Q: What does DFT-r2SCAN give for rubidium palladium sulfide (Rb2Pd3S4) [Fmmm, orthorhombic]?
A: The highest LO frequency of the IR-active modes is 313 cm-1.

Task: estimate the DFT-r2SCAN result for NaCdPO4 [Pnma].
Answer: highest LO frequency of the IR-active modes 1131 cm-1

Q: What does r²SCAN+U and HSE06 give for Cs4Mn2PdF12 [I41/amd]?
A: The highest LO frequency of the IR-active modes is 647 cm-1.

Task: estimate the DFT-r2SCAN result for barium hafnium tin oxide (Ba3HfSn2O9) [P-3m1, trigonal].
Answer: highest LO frequency of the IR-active modes 739 cm-1

Task: estimate the r²SCAN and r²SCAN+rVV10 result for CdBeTe2 [I-42d].
Answer: highest LO frequency of the IR-active modes 453 cm-1

Task: estimate the DFT-r2SCAN result for strontium indium rhodium oxide (Sr3InRhO6) [R-3c, rhombohedral].
Answer: highest LO frequency of the IR-active modes 601 cm-1

Task: estimate the r²SCAN and r²SCAN+rVV10 result for potassium gold antimonide (K3Au3Sb2) [R-3m, rhombohedral].
Answer: highest LO frequency of the IR-active modes 198 cm-1

Q: What does r²SCAN and r²SCAN+rVV10 give for Ca2Se4Si [Pnma, orthorhombic]?
A: The highest LO frequency of the IR-active modes is 462 cm-1.

Q: What does PBEsol+U give for monoclinic lanthanum vanadium trioxide?
A: The highest LO frequency of the IR-active modes is 660 cm-1.

Q: What does r²SCAN and r²SCAN+rVV10 give for strontium tetrafluoroborate [P-3m1, trigonal]?
A: The highest LO frequency of the IR-active modes is 1248 cm-1.

Q: What does r²SCAN and r²SCAN+rVV10 give for Ag3SSe3V [R3m, rhombohedral]?
A: The highest LO frequency of the IR-active modes is 405 cm-1.

Q: What does DFT-r2SCAN give for zirconium oxide (Zr6O11) [Pmm2, orthorhombic]?
A: The highest LO frequency of the IR-active modes is 709 cm-1.